Computed values

compound & symmetry & system & functional & remark & near-Fermi-level density of states (DOS, window half-width ≈ 0.4 eV) [states/eV per atom] \\
\hline
HT-PtTiGe & - & +3% shear strain between [001] and [100] & r2SCAN meta-GGA & doubtful: the average over energy may be far from the value at the Fermi level itself, and can even change the other way & 0.404 \\
Nb$_{8}$CuNi$_{3}$Pt$_{12}$ intermetallic & R-3m, rhombohedral & - & r2SCAN meta-GGA & - & 1.019 \\